Simulation summary

With PBEsol, we obtain for the point defect La_Ba (12-fold site) in Ba8Sr6Ir (space group R-3) (1 in 16) an energy of substitution of 0.92 eV. With TM, we obtain for I substituting for Se (5-fold site) in BaSe3 (space group Cmcm) (1 in 24) (remark: doubtful: it includes the strain energy of another functional's geometry) an energy of substitution of -0.57 eV. Calculations on the point defect N_O (2-fold site) in NaBiHf2O6 (space group R3) (1 in 18) with r2SCAN+rVV10 (remark: doubtful: it includes the strain energy of another functional's geometry) yield an energy of substitution of 5.24 eV. With r2SCAN+rVV10, we obtain for the point defect Fe_Mn in MnGa12 (space group Im-3) (1 in 4) (remark: doubtful: it includes the strain energy of another functional's geometry) an energy of substitution of 0.51 eV.